DFT results

* (131)-oriented orthorhombic Mg$_2$Rh$_3$In surface (Cmmm, orthorhombic): r2SCAN meta-GGA work function 4.40 eV
* (211)-oriented FeB-type MnB surface (Pnma, orthorhombic): r2SCAN meta-GGA work function 4.54 eV
* Pt5Cd (P4/mmm), (001) surface: r2SCAN meta-GGA work function 3.44 eV
* (10-11)-oriented hexagonal Be surface (P6$_3$/mmc, hexagonal): r²SCAN+rVV10 work function 5.12 eV; vs measured: Be (hcp, P63/mmc): work function 4.98 eV
* (121)-oriented orthorhombic Mg$_8$PdPt$_2$ surface (Immm, orthorhombic): r2SCAN meta-GGA work function 3.55 eV
* ScNi2Ge3 (I4/mmm), (114) surface, no spin: r2SCAN meta-GGA work function 4.36 eV
* (111)-oriented cubic Laves phase CaPt$_2$ surface: r²SCAN+rVV10 work function 3.13 eV
* (10-12)-oriented trigonal HfZr$_2$C$_3$ surface (P-3m1, trigonal): DFT-LDA work function 4.38 eV
* (210)-oriented A15 W$_3$Si surface (Pm-3n, cubic): r2SCAN meta-GGA work function 4.60 eV
* (010)-oriented orthorhombic La$_5$Sn$_4$ surface (Pnma, orthorhombic): r2SCAN meta-GGA work function 4.14 eV
* (13-1)-oriented monoclinic Ta$_2$Ni$_7$ surface (C2/m, monoclinic), NM calculation: r2SCAN meta-GGA work function 4.44 eV
* (104)-oriented tetragonal Ca$_3$YIn$_4$ surface (P4/mmm, tetragonal): r2SCAN meta-GGA work function 3.44 eV
* U3Fe4Ge4 (Immm), (121) surface: r2SCAN meta-GGA work function 3.69 eV
* (011)-oriented monoclinic ordered TiGe$_{0.25}$Si$_{0.75}$ surface (P2$_1$/m, monoclinic): r2SCAN meta-GGA work function 4.11 eV
* Zr6ON (R-3), (0001) surface: r2SCAN meta-GGA work function 4.09 eV
* (001)-oriented orthorhombic Y$_2$Ni$_2$Al surface (Immm, orthorhombic), NM calculation: r2SCAN meta-GGA work function 2.38 eV
* (0001)-oriented 1T-TaTe$_2$ surface (P-3m1, trigonal): rev-vdW-DF2 work function 4.67 eV
* (201)-oriented tetragonal Hf$_2$MoSi$_2$ surface (P4/mbm, tetragonal): r2SCAN meta-GGA work function 4.38 eV
* Sr3Bi4 (Cmcm), (010) surface: r2SCAN meta-GGA work function 3.81 eV
* (10-10)-oriented hexagonal Hf$_2$GeN surface (P6$_3$/mmc, hexagonal): GGA-PBEsol work function 3.44 eV
* (111)-oriented orthorhombic Fe$_2$AlB$_2$ surface (Cmmm, orthorhombic): r2SCAN meta-GGA work function 4.87 eV
* (001)-oriented tetragonal YRu$_2$Si$_2$ surface (I4/mmm, tetragonal): r2SCAN meta-GGA work function 2.39 eV
* (331)-oriented C15 ZrW$_2$ surface: GGA-PBEsol work function 3.84 eV
* (001)-oriented tetragonal UTaC$_2$ surface (I4$_1$/amd, tetragonal): r²SCAN+rVV10 work function 2.81 eV